rMS-RPBEl gives an As-for-Sb substitution in Ca$_6$PdSb$_2$ in #189 (1-in-6 replacement) (remark: doubtful: it includes the strain energy of another functional's geometry) a substitution energy of -0.12 eV.
r2SCAN-L predicts that Pd$_3$Al in #140 has a DOS within ~0.2 eV of E$_F$ of 0.494 states/eV per atom.
PET-MAD-S 1.6 (machine-learned potential) predicts that TiNb$_2$Mo$_5$ in #139 has a bulk elastic modulus of 158 GPa.
vdW-DF3-opt1 gives the (110) surface of InGeI$_3$ in #63 (thickness t = 16.5 Å) an IP of 5.78 eV.
DFT (r2SCAN) predicts that Hg substituting for Zn in MgTiZn2 in P4/mmm (1 in 16) has a substitution energy of 0.21 eV.
MACE-MPA-0 (machine-learned potential) predicts that Ba$_2$SrZn in #99 has a bulk elastic modulus of 14 GPa.
rVV10 predicts that a sheet of Sn$_2$Pt$_2$SSe$_7$ in #8 (1L) (remark: doubtful) has an IP of 5.74 eV.
optB86b-vdW predicts that HfTiMoCo in #216 has a DOS within ~0.4 eV of E$_F$ of 0.959 states/eV per atom.
DFT (PBEsol) gives Ba substituting for K (site 2 of 2) in K4Zr5O12 in P-3m1 (1 in 8) a substitution energy of -0.77 eV.
DFT (r2SCAN) predicts that a Ga-for-Au substitution in Nb$_3$Au$_2$ in #139 (1-in-10 replacement) has a lattice parameter a of 3.399 angstrom, a unit-cell edge length c of 15.24 angstrom, a mean distance between the dopant and its 14 nearest neighbours of 3.021 angstrom and a change in average atomic volume of -0.482 %.
MACE-MPA-0+D3(BJ) (machine-learned potential) gives HfSHBr in R3m a stiffness matrix element C44 of 10.80 GPa and an isotropic Poisson ratio (VRH) of 0.294.
DFT (r2SCAN) gives the (11-20) surface of SrRhZnIn in #160 (thickness t = 4.4 Å) an average distance from each atom to its closest neighbor of 2.660 angstrom, a slab thickness between the outermost nuclei of 2.841 angstrom and a min. internuclear distance of 2.425 angstrom.